When a 2D sheet of SnZnSe2 (R3m, No. 160) (1 layer) is calculated with PBE (remark: doubtful), the conduction band minimum below the vacuum level is 3.96 eV.
We ran HSE06@PBE on a (11-20)-oriented surface of GaAl2P3 (P3m1, No. 156) (5.8 Å film) and found that its E_vac − E_VBM is 6.08 eV.
When a (0001)-oriented surface of Cu2Al3 (P-3m1, No. 164) (15.0 Å film) is calculated with PBEsol, the calculated electronic band gap is 0.00 eV.
We ran PBE+D3(BJ) on a 2D sheet of TiSeTe (P3m1, No. 156) (3 layers) (remark: doubtful) and found that its WF is 4.76 eV.
When PdNi2 (P-3m1) is calculated with PBE, the net spin moment is 0.56 Bohr magnetons per atom.
When a (11-20)-oriented surface of Mn2STe (R3m, No. 160) (4.2 Å film) is calculated with PBE, the highest spin moment of any atom is 4.355 μ_B.
We ran r2SCAN on a 2D sheet of ZnCo3Br8 and found that its net spin moment is 0.75 Bohr magnetons per atom.
When C substituting for N (next to 2 Ge and 2 Si) in Ge3Si3N8 (R-3m) (12.5% C) is calculated with PBEsol, the unit-cell edge length a is 5.677 Å, the cell parameter along the c axis is 13.91 Å, the average distance from the impurity site to the 4 nearest atoms is 1.934 Å and the change in cell volume per atom is 2.006 %.
We ran PBEsol on a (001)-oriented surface of OsSbS (P21/c, No. 14) (5.8 Å film) and found that its WF is 4.69 eV.
When GaAlN2 (P3m1, No. 156) is calculated with HSE06, the calculated maximum gap around the Fermi energy is 3.755 eV and the calculated occupied-unoccupied gap is 3.755 eV.
We ran SevenNet-l3i5 (machine-learned potential) on TlGaPAs (R3m, No. 160) and found that its formation enthalpy is -0.09 eV per atom.
When a Mo-on-vanadium substitution (Mo_V) in ZnV2O6 (C2, No. 5) (1 in 8) is calculated with r2SCAN (remark: doubtful: it includes the strain energy of another functional's geometry), the energy of substitution is 2.00 eV.